Within DD-RSH-CAM, Re on Zr's site in ZrO2 in Pca21 is found to have a minimum Re–O interatomic distance in charge state -4 of 2.00 Å, a distance of the Re atom from the lattice site, charge -4 of 1.00 Å, a minimum Re–O interatomic distance in charge state -5 of 2.02 Å and a distance of the Re atom from the lattice site, charge -5 of 1.02 Å.